According to PET-OMAD-S (machine-learned potential), Ru2PtAg (space group No. 160) (remark: without LO-TO splitting) has a maximum zone-center phonon frequency (no LO-TO splitting) of 275 cm^-1.
At the hybrid DFT (HSE06) level, a film, in (110) orientation, of ScZrPtPd (~9 Å thick, outermost Pd replaced by Ag) shows an E_vac − EF of 3.8 eV.
According to DFT (PBEsol), the neutral titanium vacancy in Ti3Zn2N (space group No. 213) (periodic cell with 24 atoms) has a density of states N(E) averaged over approximately EF ± 0.4 eV of 0.839 states/eV per atom.
At the DFT (r2SCAN) level, the ScNb2O6 (001) surface (space group No. 14) (film 8.5 angstroms in thickness) shows a mean nearest-neighbour distance of 1.926 Å, an extent of the slab's atomic coordinates along the surface normal of 8.060 Å and a shortest interatomic distance of 1.809 Å.
According to r2SCAN+D3(BJ)-ATM, the (100) surface of ScIn3GaN5 (space group Imm2) (6.9 Å film) (remark: doubtful: the cells may differ in a second way, such as a distortion that only some of them made, so their differences needn't come from the stated change) has an ionisation energy of 5.1 eV.
At the HISS level, Cd4HgS3Te2 (space group Cm) shows a calculated minimum direct energy gap of 1.301 eV.
At the DFT (LDA) level, arsenic substituting for sulfur in PbFCl-type yttrium fluorosulfide (1-in-8 replacement) shows a total spin magnetic moment of the cell of 1 Bohr magnetons and a maximum local spin moment of 0.608 Bohr magnetons.
According to MS-PBEl, manganese substituting for iridium in NaMgIrH6 (space group No. 216) (1-in-4 replacement) has a total spin magnetic moment of the cell of 2 Bohr magnetons and a maximum local spin moment of 2.063 Bohr magnetons.
At the DFT (r2SCAN) level, NiAgCu2 (space group I4/mmm) shows a lattice constant a of 3.754 Å, a c of 7.144 Å, a crystallographic density Dx of 9.687 g/cm^3, a mean nearest-neighbour distance of 2.591 Å and a shortest interatomic distance of 2.591 Å.
According to DFT (r2SCAN), the neutral platinum vacancy (4-fold site) in Ca2Pt3PdAl4 (space group No. 115) (40-atom simulation cell, with respect to the elemental phases) has a formation energy E_f of 2.4 eV.
At the DFT (PBEsol) level, a neutral O vacancy (site 1 of 5) in ErAgW2O8 (space group C2/m) (24-atom cell) shows a calculated widest gap in the density of states around EF of 0.957 eV and a calculated energy gap between occupied and unoccupied states of 0.105 eV.
At the hybrid DFT (HSE06) level, a neutral Fe vacancy in CaFeSbO5 (space group C2/c) (32-atom cell) shows a calculated energy gap between occupied and unoccupied states of 1.276 eV, a total spin magnetic moment of the cell of 6 Bohr magnetons and a maximum local spin moment of 3.955 Bohr magnetons.